Calculated properties

Na₃BaCa₃ (space group P6̄m2, No. 187), (213̄1) surface plane | r2SCAN | E_surf: 0.4 J/m2